When an In atom (bonded to 6 O; 3.54 Å from the defect) at interstitial H (charge -1; as H on metal; nearest metals Zn at 1.6 Å, Ga at 1.7 Å, Ga at 3.5 Å, In at 3.5 Å and In at 3.6 Å) in a-InGaZnO (In:Ga:Zn = 1:1:2) is calculated with LAK on r2SCAN geometries (remark: such values missed their lab check, which had only other elements; a learned potential made the glass; usually not the lowest form at this charge), the nuclear quadrupole interaction constant C_Q(¹¹⁵In) is 256 MHz.
When an In atom (bonded to 5 O; 3.04 Å from the defect) at interstitial H (charge +1; as a hydroxyl; nearest metals Zn at 2.6 Å, In at 2.7 Å, In at 3.0 Å, In at 3.0 Å and In at 3.0 Å) in a-InGaZnO (In:Ga:Zn = 2:1:1) is calculated with LAK on r2SCAN geometries (remark: such values missed their lab check, which had only other elements; a learned potential made the glass; includes a lasting rearrangement of the glass), the nuclear quadrupole interaction constant C_Q(¹¹⁵In) is 181 MHz.
When an In atom (neighbours O at 2.18, 2.19, 2.20, 2.20 and 2.23 Å; H at 1.92 Å; nearest metal In at 3.03 Å; 1.92 Å from the defect) at an O vacancy holding one H (charge -1; as H on metal; the missing O was bonded to 3 In; nearest metals In at 1.7 Å, In at 1.9 Å, In at 2.2 Å, In at 3.3 Å and In at 3.7 Å) in amorphous InZnO_x (In/Zn = 2/1) is calculated with HSE06 on r2SCAN geometries (remark: such values missed their lab check, which had only other elements; a learned potential made the glass; it may ionize in a larger cell; metals trap two of the electrons, and in HSE06 such forms are almost never as stable as charge +1), the nuclear quadrupole interaction constant C_Q(¹¹⁵In) is 100 MHz and the quadrupole asymmetry parameter η is 0.59.
We ran r²SCAN on an In atom (bonded to 6 O at 2.09 to 2.36 Å) in amorphous In-Ga oxide (In:Ga = 3:1) (defect-free, quenched sample 6) (remark: such values missed their lab check, which had only other elements; a learned potential made the glass) and found that its nuclear quadrupole interaction constant C_Q(¹¹⁵In) is 170 MHz and its quadrupole asymmetry parameter η is 0.58.
We ran r²SCAN on an In atom (bonded to 5 O at 2.00 to 2.36 Å) in amorphous InGaO_x (In/Ga = 1/2) (defect-free quenched configuration #6) (remark: such values missed their lab check, which had only other elements; a learned potential made the glass) and found that its nuclear quadrupole interaction constant C_Q(¹¹⁵In) is -299 MHz and its quadrupole asymmetry parameter η is 0.45.
When an In atom (with a share of the trapped electrons; neighbours O at 2.10, 2.17, 2.21 and 2.33 Å; nearest metal In at 2.90 Å; 1.83 Å from the defect) at an O vacancy with one H 2.5 Å away (charge -1; as H on metal; the missing O was bonded to 3 In and 1 Zn; the metals nearest to the vacant site are In at 1.6 Å, In at 1.8 Å, Zn at 2.7 Å, In at 2.7 Å and In at 3.3 Å) in amorphous In-Ga-Zn oxide (In:Ga:Zn = 5:1:3) is calculated with HSE06 on r2SCAN geometries (remark: such values missed their lab check, which had only other elements; a learned potential made the glass; metals trap two of the electrons, and in HSE06 such forms are almost never as stable as charge +1; the sign means little, as η is near 1), the nuclear quadrupole interaction constant C_Q(¹¹⁵In) is -162 MHz and the quadrupole asymmetry parameter η is 0.93.
We ran r²SCAN on an In atom (bonded to 6 O at 2.12 to 2.59 Å) in a-InGaZnO (In:Ga:Zn = 2:1:3) (defect-free quenched configuration #5) (remark: such values missed their lab check, which had only other elements; a learned potential made the glass; the sign means little, as η is near 1) and found that its nuclear quadrupole interaction constant C_Q(¹¹⁵In) is -183 MHz and its quadrupole asymmetry parameter η is 0.92.
When an In atom (bonded to 6 O; 2.78 Å from the defect) at interstitial H (charge +1; as a hydroxyl; nearest metals In at 2.6 Å, Zn at 2.7 Å, In at 2.8 Å, In at 2.8 Å and Ga at 2.9 Å) in a-InGaZnO (In:Ga:Zn = 5:1:6) is calculated with HSE06 on r2SCAN geometries (remark: such values missed their lab check, which had only other elements; a learned potential made the glass; the sign means little, as η is near 1), the nuclear quadrupole interaction constant C_Q(¹¹⁵In) is 223 MHz.
When an In atom (bonded to 5 O at 2.07 to 2.28 Å) in amorphous In-Ga-Zn oxide (In:Ga:Zn = 3:2:1) (defect-free, quenched sample 6) is calculated with HSE06 on r2SCAN geometries (remark: such values missed their lab check, which had only other elements; a learned potential made the glass), the nuclear quadrupole interaction constant C_Q(¹¹⁵In) is -224 MHz.
We ran r²SCAN on an In atom (bonded to 5 O at 2.07 to 2.23 Å) in amorphous InZnO_x (In/Zn = 5/1) (defect-free quenched configuration #5) (remark: such values missed their lab check, which had only other elements; a learned potential made the glass) and found that its nuclear quadrupole interaction constant C_Q(¹¹⁵In) is -149 MHz and its quadrupole asymmetry parameter η is 0.76.
When an In atom (bonded to 4 O; to 5 O without the defect; 2.43 Å from the defect) at an O vacancy (charge +2; the missing O was bonded to 3 In; nearest metals In at 2.3 Å, In at 2.4 Å, In at 3.3 Å, In at 3.4 Å and In at 4.0 Å) in amorphous In2O3 (a-In2O3) is calculated with HSE06 on r2SCAN geometries (remark: such values missed their lab check, which had only other elements; a learned potential made the glass; includes a lasting rearrangement of the glass), the nuclear quadrupole interaction constant C_Q(¹¹⁵In) is 137 MHz.
When an In atom (bonded to 6 O at 2.10 to 2.35 Å) in amorphous InGaO_x (In/Ga = 2/1) (defect-free quenched configuration #7) is calculated with r²SCAN (remark: such values missed their lab check, which had only other elements; a learned potential made the glass), the nuclear quadrupole interaction constant C_Q(¹¹⁵In) is -226 MHz and the quadrupole asymmetry parameter η is 0.68.
We ran HSE06 on r2SCAN geometries on an In atom (bonded to 5 O; 2.80 Å from the defect) at interstitial H (charge -1; as H on metal; nearest metals In at 1.7 Å, Ga at 2.7 Å, In at 2.8 Å, Ga at 2.8 Å and Ga at 3.4 Å) in amorphous InGaO_x (In/Ga = 1/1) (remark: such values missed their lab check, which had only other elements; a learned potential made the glass; usually not the lowest form at this charge) and found that its nuclear quadrupole interaction constant C_Q(¹¹⁵In) is 168 MHz.
When an In atom (bonded to 5 O and 1 H; to 6 O without the defect; 1.87 Å from the defect) at an O vacancy holding one H (charge +1; as H on metal; the missing O was bonded to 1 In, 1 Ga and 1 Zn; nearest metals Ga at 1.9 Å, In at 2.1 Å, Zn at 2.2 Å, Ga at 3.5 Å and Zn at 3.6 Å) in a-InGaZnO (In:Ga:Zn = 1:4:1) is calculated with r²SCAN (remark: such values missed their lab check, which had only other elements; a learned potential made the glass), the nuclear quadrupole interaction constant C_Q(¹¹⁵In) is 167 MHz and the quadrupole asymmetry parameter η is 0.63.
We ran HSE06 on r2SCAN geometries on an In atom (with a share of the trapped electrons; neighbours O at 2.17, 2.17, 2.21 and 2.22 Å; nearest metal In at 2.96 Å; 1.8 Å from the defect) at an O vacancy holding one H (charge -1; as H on metal; the missing O was bonded to 3 In; nearest metals In at 1.8 Å, In at 2.2 Å, In at 2.2 Å, In at 2.9 Å and In at 3.6 Å) in a-InGaZnO (In:Ga:Zn = 10:1:1) (remark: such values missed their lab check, which had only other elements; a learned potential made the glass; it may ionize in a larger cell; metals trap two of the electrons, and in HSE06 such forms are almost never as stable as charge +1) and found that its nuclear quadrupole interaction constant C_Q(¹¹⁵In) is 271 MHz and its quadrupole asymmetry parameter η is 0.69.
When an In atom (bonded to 6 O; 3.38 Å from the defect) at interstitial H (charge -1; as a hydroxyl; nearest metals In at 2.4 Å, In at 2.5 Å, Zn at 2.6 Å, Zn at 2.8 Å and In at 3.0 Å) in amorphous InZnO_x (In/Zn = 1/3) is calculated with r²SCAN (remark: such values missed their lab check, which had only other elements; a learned potential made the glass; it may ionize in a larger cell; metals trap two of the electrons, and in HSE06 such forms are almost never as stable as charge +1), the nuclear quadrupole interaction constant C_Q(¹¹⁵In) is -233 MHz and the quadrupole asymmetry parameter η is 0.40.